{"formula": "amorphous HfO2 with 6.7 OH sites per square nanometer on which Ru(dmbd)(CO)3 has released CO to leave adsorbed Ru(dmbd)(CO)2", "case": "reaction Ru(dmbd)(CO)2* + H2 → Ru(dmbd)(CO)2(H2) (which leaves the surface), slab cell with a surface area of 1.19 nm²", "xc": "optB88-vdW//r2SCAN+rVV10", "remark": "not checked against measurements; one patch of a glass that a learned potential made; the precursor's own reaction is doubtful; the reference surface relaxed to a lower form", "reaction energy (from the separated reactants to the adsorbed products) [eV]": -0.11, "reaction energy (from the separated reactants to the separated products) [eV]": 1.00, "desorption energy of the gaseous product [eV]": 1.10}
{"formula": "neutral loss of CO on electron ionization of gaseous Fe(CO)3(N2) (products: Fe(CO)2(N2)⁺ + CO + 2 e⁻)", "xc": "ωB97M-V//ωB97X-D3(BJ)", "remark": "not checked against measurements; far from the other functionals", "thermochemical threshold energy at 0 K [eV]": 7.56}
{"formula": "bare Ru(0001) surface", "case": "band of the antisymmetric C-H stretch of CH3 bonded to N (the higher in wavenumber of 2 such; 7 modes per cell) at the reacting site after the step Hf(NMe2)4 → Hf(NMe2)3* + NMe2*, A_cell = 1.0 nm²", "xc": "GGA-PBEsol", "remark": "not checked against measurements; the product may have lower forms", "infrared intensity (per cell, field normal to the surface) [km/mol]": 41}
{"formula": "h-boron nitride", "sg": "P6_3/mmc", "case": "tungsten interstitial, chemical potentials referenced to the elemental phases", "xc": "rev-vdW-DF2 with HSE06 band edges", "remark": "a lower state may be missing; not checked against measurements", "formation energy with Fermi level in mid gap [eV]": 6.18, "most stable charge with Fermi level in mid gap [e]": 0.00}
{"formula": "quartz (silica)", "sg": "P3_221", "case": "boron substituting for silicon next to a copper interstitial, charge +1, spin 1/2, about C1 symmetry, nucleus: O with 1 B at 1.59 Å, 1 Si at 1.65 Å and 1 Cu at 1.84 Å, 1.84 Å from the atom with the most spin", "xc": "DD-PBE0 on HSE06 geometries", "isotropic ¹⁷O hyperfine coupling a [MHz]": -35.2, "axial ¹⁷O hyperfine coupling b (A∥ = a + 2b) [MHz]": -11.7, "quadrupole coupling eQVzz/h of ¹⁷O [MHz]": 5.61, "net spin on the atom (in its Voronoi cell) [electrons]": 0.058}
{"formula": "α-Al2O3(0001) (initially bare) after replacement of 5.1 O/nm² with 2 F per O", "case": "reaction O(surface) + F2(g) → 2 F(surface) + 1/2 O2(g), A = 1.37 nm² per surface cell", "xc": "r2SCAN+rVV10", "remark": "not checked against measurements", "mean reaction energy (from zero up to this coverage) [eV]": -5.79}
{"formula": "Si2ON2", "sg": "Cmc21", "case": "Se on N's site", "xc": "DD-RSH-CAM", "remark": "this method missed its lab check", "highest stable charge [e]": 1, "lowest stable charge [e]": -3}
{"formula": "wurtzite ZnO with silicon substituted on 2.08% of cation sites and a compensating cation-vacancy concentration of 2.08% of cation sites", "case": "zero stress, one Zn46SiO48 special quasirandom structure (SQS), single-domain", "xc": "GGA-PBEsol", "remark": "not checked against measurements", "elastic constant C11 [GPa]": 189, "elastic constant C12 [GPa]": 113, "elastic constant C13 [GPa]": 100, "elastic constant C33 [GPa]": 203, "elastic constant C44 [GPa]": 35}
{"formula": "Ir3Sn7", "sg": "Im-3m", "case": "r2SCAN-optimized geometry", "xc": "HSE", "remark": "its Fermi surface is small, so slight doping could change this greatly", "mean Fermi velocity [×10⁵ m/s]": 3.86}
{"formula": "bare W(110)", "case": "isopropanol adsorbed, 1.13 nm² cell", "xc": "RPBE//r2SCAN+rVV10", "remark": "not checked against measurements", "molecular adsorption energy (negative if bound) [eV]": -0.28}
{"formula": "β1-Cu3Al", "sg": "Fm-3m", "case": "r2SCAN-optimized geometry", "xc": "r2SCAN + Boltzmann transport with a constant mean free path", "remark": "this method missed its lab check; the lattice has imaginary phonons at 295 K in one or more functionals", "ordinary weak-field Hall coefficient at 295 K (negative if electron-like) [×10⁻¹⁰ m³/C]": 0.492}
{"formula": "wurtzite zinc oxide", "case": "copper substituting for zinc next to fluorine substituting for oxygen, charge +1, spin 1/2, about Cs symmetry, nucleus: O with 1 Cu at 1.87 Å and 3 Zn at 1.97 to 2.01 Å, 1.87 Å from the atom with the most spin, mean of 2 alike", "xc": "r2SCAN on HSE06 geometries", "quadrupole coupling eQVzz/h of ¹⁷O [MHz]": -1.38, "net spin on the atom (in its Voronoi cell) [electrons]": 0.084}